Computed values

We ran r2SCAN+rVV10 on the band of the rock of SiH2 bonded to C and Si (mixed with the motion of the slab's own bonds; one mode per cell) at the reacting site after the step SiH3CH3(g) → SiH2CH3* + H* (at the two atoms of one dimer (bare Si and bare Si)) on clean Si(001)-2×1 (2.4 nm² cell) (remark: not checked against measurements; this method's intensities are noisy on Si and Ge, and weak ones by twofold or more; the product may have lower forms) and found that its IR intensity per cell with the field normal to the surface is 0.2 km/mol.
When the band of the O-C stretch of CH3 bonded to O (mixed with the Si-O stretch of O bonded to C and Si; skeletal bend at Si bonded to four O; 8 modes per cell) on OCH3-functionalized (101) face of α-cristobalite SiO2 (4.9 groups/nm²) (1.6 nm² surface cell) is calculated with rev-vdW-DF2 (remark: not checked against measurements), the IR intensity per cell with the field normal to the surface is 520 km/mol.